triclinic Lu11Y5O24 (P1) by DFT-r2SCAN => electrons per atom (filled shells, O 2p) 4.9, band centre from the valence band top (filled shells, O 2p) -1.90 eV
tetragonal ScNi6B4 (I-42m) by DFT-r2SCAN => electrons per atom (filled shells, Sc 3d) 1.9, band centre from the Fermi level (filled shells, Sc 3d) -3.44 eV, electrons per atom (filled shells, Ni 3d) 8.8, band centre from the Fermi level (filled shells, Ni 3d) -2.57 eV, electrons per atom (filled shells, B 2p) 2.8, band centre from the Fermi level (filled shells, B 2p) -5.87 eV
tetragonal AuAs (P42/mmc) by DFT-r2SCAN => electrons per atom (filled shells, Au 5d) 9.4, band centre from the Fermi level (filled shells, Au 5d) -4.91 eV, electrons per atom (filled shells, As 4s) 1.8, band centre from the Fermi level (filled shells, As 4s) -11.40 eV, electrons per atom (filled shells, As 4p) 3.6, band centre from the Fermi level (filled shells, As 4p) -3.67 eV
monoclinic MgPd4Zn (C2/m) by DFT-r2SCAN => electrons per atom (filled shells, Pd 4d) 9.5, band centre from the Fermi level (filled shells, Pd 4d) -2.62 eV, electrons per atom (filled shells, Zn 3d) 10, band centre from the Fermi level (filled shells, Zn 3d) -7.12 eV
orthorhombic C8H7F3O (P212121) by r2SCAN+rVV10 => electrons per atom (filled shells, F 2p) 5.2, band centre from the valence band top (filled shells, F 2p) -5.99 eV
hexagonal YSiB (P-6m2) by DFT-r2SCAN => electrons per atom (filled shells, Y 4d) 2.3, band centre from the Fermi level (filled shells, Y 4d) -3.27 eV, electrons per atom (filled shells, Si 3p) 2.6, band centre from the Fermi level (filled shells, Si 3p) -4.97 eV, electrons per atom (filled shells, B 2p) 2.8, band centre from the Fermi level (filled shells, B 2p) -4.62 eV
monoclinic CrBrF6 (P21) by r2SCAN+rVV10 => electrons per atom (filled shells, Cr 3d) 3.9, band centre from the valence band top (filled shells, Cr 3d) -1.94 eV, electrons per atom (filled shells, Br 4p) 3.3, band centre from the valence band top (filled shells, Br 4p) -4.75 eV, electrons per atom (filled shells, F 2p) 5.5, band centre from the valence band top (filled shells, F 2p) -4.20 eV
monoclinic Rb2MoO2S2 (C2/c) by r2SCAN+rVV10 => electrons per atom (filled shells, S 3p) 4.7, band centre from the valence band top (filled shells, S 3p) -1.40 eV
C22H40N2O4 (P-1) by r2SCAN+rVV10 => electrons per atom (filled shells, C 2p) 2.9, band centre from the valence band top (filled shells, C 2p) -3.74 eV, electrons per atom (filled shells, H 1s) 0.7, band centre from the valence band top (filled shells, H 1s) -4.04 eV, electrons per atom (filled shells, O 2p) 4.7, band centre from the valence band top (filled shells, O 2p) -3.02 eV
orthorhombic Mg3Ga13 (Amm2) by DFT-r2SCAN => electrons per atom (filled shells, Ga 4s) 1.3, band centre from the Fermi level (filled shells, Ga 4s) -5.45 eV, electrons per atom (filled shells, Ga 4p) 2.0, band centre from the Fermi level (filled shells, Ga 4p) -4.10 eV
hexagonal YTiSi3 (P63/mmc) by DFT-r2SCAN => electrons per atom (filled shells, Y 4d) 2.1, band centre from the Fermi level (filled shells, Y 4d) -3.33 eV, electrons per atom (filled shells, Ti 3d) 3.1, band centre from the Fermi level (filled shells, Ti 3d) -1.96 eV, electrons per atom (filled shells, Si 3p) 2.9, band centre from the Fermi level (filled shells, Si 3p) -3.48 eV
Eu2O2S (P-3m1) by DFT-r2SCAN => electrons per atom (filled shells, S 3p) 4.6, band centre from the Fermi level (filled shells, S 3p) -1.68 eV
monoclinic CaZnGe2O6 (C2/c) by DFT-r2SCAN => electrons per atom (filled shells, Zn 3d) 9.9, band centre from the valence band top (filled shells, Zn 3d) -3.88 eV, electrons per atom (filled shells, Ge 4s) 0.5, band centre from the valence band top (filled shells, Ge 4s) -7.06 eV, electrons per atom (filled shells, Ge 4p) 1.0, band centre from the valence band top (filled shells, Ge 4p) -3.74 eV
DyNi2B2C (I4/mmm) by DFT-r2SCAN => electrons per atom (filled shells, C 2p) 3.3, band centre from the Fermi level (filled shells, C 2p) -5.06 eV
monoclinic MoB2O6 (C2) by DFT-r2SCAN => electrons per atom (filled shells, Mo 4d) 3.4, band centre from the valence band top (filled shells, Mo 4d) -4.73 eV, electrons per atom (filled shells, B 2p) 1.0, band centre from the valence band top (filled shells, B 2p) -5.65 eV, electrons per atom (filled shells, O 2p) 4.8, band centre from the valence band top (filled shells, O 2p) -3.08 eV
trigonal KGaHfCl6 (P-31c) by r2SCAN+rVV10 => electrons per atom (filled shells, Cl 3p) 5.4, band centre from the valence band top (filled shells, Cl 3p) -2.38 eV